First-principles data

At the transition-state theory on rev-vdW-DF2//r²SCAN+rVV10 level, the reaction O-H* + HfCp2Me2 → O-Hf(C5H5)2Me* + CH4 (HfCp2Me2 = bis(cyclopentadienyl)dimethylhafnium) at a full inhibitor layer of bis(dimethylamino)dimethylsilane (bound by SiMe2(NMe2)2 + H* → SiC4H12N* + C2H7N; 2.1 per nm²), less one molecule per cell, on non-crystalline SiO2 with 4.1 surface OH groups per square nanometer (1.45 nm² surface unit cell, gas-phase pressure of 10 Pa) (remark: not checked against measurements; one patch of a glass that a learned potential made; the reference layer relaxed to a lower form; the slab has a lower form; with estimated vibrations) shows a log10 of the net rate per site in s⁻¹, ignoring competing reactions (150 °C) of -3.1, a log10 of the net rate per site in s⁻¹, ignoring competing reactions (250 °C) of -2.9 and a log10 of the net rate per site in s⁻¹, ignoring competing reactions (350 °C) of -2.6.